ScGaO3 in Pcca, #54 by DFT (LDA) → calculated band-gap energy 3.66 eV
IrPS in P213, #198, ε_[001] = +3.6%, uniaxial by SevenNet-0 (machine-learned potential) → strain energy Es 9.085 meV per atom, uniaxial stress (+ tensile, − compressive) 5.338 GPa
CsNa2CuO2 in I4/mmm by DFT-HSE06 → calculated band-gap energy 3.54 eV
YSc2InN4 in I4/mmm, +2% uniaxial strain along [110], other dimensions held by GW (G₀W₀@PBEsol) → calculated direct band gap 1.636 eV
FeRhNi4 in Amm2, #38 by HISS → calculated band-gap energy 0.00 eV
BaCa3Se4 in Cmmm by TM → calculated band-gap energy 2.00 eV
GeSe2 in P3121, #152 by DFT-HSE06 → calculated band-gap energy 2.11 eV; vs experiment: GeSe2 (amorphous): optical gap = 2.1 eV (298 K)
SnHg2Cd2S5 in Imm2 by DFT-HSE06 → crystallographic density Dx 5.516 g/cc, mean nearest-neighbor separation 2.585 Å, cell parameter a 4.227 Å, lattice parameter b 4.227 Å, cell parameter along the c axis 30.50 Å, average nearest-neighbor distance at the 4-coordinate Sn site 2.790 Å
Mg5SSe4 in Immm, #71 by DD-RSH-CAM → calculated direct band gap 3.066 eV
Sr3As2 in P-3m1, #164 by DFT-HSE06 (remark: doubtful: it relaxed to a cell whose proportions differ from the given one's by over 8%) → volume per atom 33.8 Å3/atom
CaGa2S2Se2 in Cccm, #66 by r²SCAN+rVV10 → electron effective mass m* 0.43 mₑ
LaBN2 in R-3m, #166, under biaxial strain of -1.5% in the (10-10) plane by DFT-PBEsol → lowest Γ-point phonon frequency excluding acoustic modes (imaginary reported as negative) 212.9 cm^-1, mean phonon thermal conductivity κph at a temperature of 300 K 15.79 W/m·K, phonon thermal conductivity perpendicular to the c-axis at 300 K 16.04 W/m·K, c-axis lattice thermal conductivity at 300 K 15.30 W/m·K, average lattice thermal conductivity of the isotopically pure crystal at 300 K 15.84 W/m·K